Calculated properties

In₂BiSbS₂ (space group #8)
functional: LDA
hole conductivity effective mass (directional harmonic mean): 0.482 m0

TiW2O8 (space group P-3m1)
functional: r²SCAN+rVV10
hole conductivity effective mass (directional harmonic mean): 3.295 m0

ordered Cd₀.₈Zn₀.₂S (space group #160)
functional: r²SCAN+D4
hole conductivity effective mass (directional harmonic mean): 0.389 m0

AlIn3AsSb3 (space group Pmm2)
functional: rMGGAC
hole conductivity effective mass (directional harmonic mean): 0.350 m0

ordered LiCdBr₀.₅Cl₂.₅ (space group #1)
functional: PBEsol
hole conductivity effective mass (directional harmonic mean): 1.867 m0
G_VRH: 13.44 GPa
E_Hill: 35.59 GPa
Poisson's ratio (Voigt–Reuss–Hill average): 0.324
longitudinal sound velocity v_l (polycrystalline): 3.697 km/s

Cs₃TaS₂Se₂ (space group #42)
functional: r2SCAN
remark: doubtful
hole conductivity effective mass (directional harmonic mean): 2.109 m0

CdSb₂ (space group #33)
functional: rev-vdW-DF2
hole conductivity effective mass (directional harmonic mean): 0.342 m0

ordered Mg₀.₅Hg₀.₅S (space group #8)
functional: r2SCAN
hole conductivity effective mass (directional harmonic mean): 0.482 m0

HgCd₂S₂Se (space group #160)
functional: r2SCAN
hole conductivity effective mass (directional harmonic mean): 0.179 m0

Cs₂NaTaTe₂Se₂ (space group #5)
functional: TM
hole conductivity effective mass (directional harmonic mean): 0.923 m0
formation energy referenced to the I4̄2m phases of Cs₂NaTaSe₄ and Cs₂NaTaTe₄: 1.863 meV atom⁻¹

CaTlSbBr₂Cl₄ (space group #5)
functional: LDA
hole conductivity effective mass (directional harmonic mean): 1.546 m0

SnSi5C6 (space group C222)
functional: HLE16
hole conductivity effective mass (directional harmonic mean): 0.539 m0